Computed values

the gas-phase electron-impact dissociative ionization e + GaCl2(NH3) → GaCl2⁺ + NH3 + 2e was studied in ωB97M-V//ωB97X-D3(BJ) (remark: not checked against measurements), where its thermochemical threshold energy at 0 K equals 9.04 eV.

the gas-phase electron-impact dissociative ionization e + AlCl2(AsH3) → AlCl2⁺ + AsH3 + 2e was studied in PBE0-D3(BJ)//ωB97X-D3(BJ) (remark: not checked against measurements), where its thermochemical threshold energy at 0 K equals 8.43 eV.

Within B2GP-PLYP-D3(BJ)//ωB97X-D3(BJ), the gas-phase ion-pair formation e⁻ + Ta(OMe) → Ta⁺ + OCH3⁻ + e⁻ (remark: not checked against measurements; spin-contaminated; an atom's spin-orbit lowering may be too small) is found to have a thermochemical threshold energy at 0 K of 10.48 eV.

Within r²SCAN-D4//ωB97X-D3(BJ), the gas-phase dissociative electron attachment e⁻ + SiMe3(OiPr) → SiMe3⁻ + OiPr (remark: not checked against measurements) is found to have a thermochemical threshold energy at 0 K of 4.10 eV.

the Cl⁻ + PtCl3⁺ ion-pair channel of gas-phase PtCl4 under electron impact was studied in B2GP-PLYP-D3(BJ)//ωB97X-D3(BJ) (remark: not checked against measurements), where its thermochemical threshold energy at 0 K equals 8.11 eV.

the gas-phase dissociative electron attachment e⁻ + GaMe2F → GaMe2⁻ + F was studied in CCSD(T)//ωB97X-D3(BJ) (remark: not checked against measurements), where its thermochemical threshold energy at 0 K equals 4.85 eV.

the gas-phase dissociative electron attachment e⁻ + Mg(allyl) → Mg + allyl⁻ was studied in CCSD(T)//ωB97X-D3(BJ) (remark: not checked against measurements), where its thermochemical threshold energy at 0 K equals 0.10 eV.

Within r²SCAN-D4//ωB97X-D3(BJ), the gas-phase electron-impact dissociative ionization e + Fe(CO)2(NO) → Fe(CO)2⁺ + NO + 2e (remark: not checked against measurements) is found to have a thermochemical threshold energy at 0 K of 9.64 eV.

Within PBE0-D3(BJ)//ωB97X-D3(BJ), the gas-phase dissociative electron attachment e⁻ + Al(EtCp)Me2 → Al(EtCp)Me⁻ (rearranged) + CH3 (remark: not checked against measurements) is found to have a thermochemical threshold energy at 0 K of 2.24 eV.

Within B2GP-PLYP-D3(BJ)//ωB97X-D3(BJ), the gas-phase dissociative ionization e⁻ + Re(NH2) → Re⁺ + NH2 + 2 e⁻ (remark: not checked against measurements) is found to have a thermochemical threshold energy at 0 K of 10.49 eV.

Within ωB97M-V//ωB97X-D3(BJ), the gas-phase dissociative electron attachment e⁻ + SnF4(NCMe) → SnF3(NCMe) + F⁻ (NCMe: acetonitrile) (remark: not checked against measurements) is found to have a thermochemical threshold energy at 0 K of 1.42 eV.

Within B2GP-PLYP-D3(BJ)//ωB97X-D3(BJ), the gas-phase ion-pair formation e⁻ + Fe(C4H6) → Fe⁻ + 1,3-C4H6⁺ + e⁻ (ligand: butadiene) (remark: not checked against measurements) is found to have a thermochemical threshold energy at 0 K of 9.37 eV.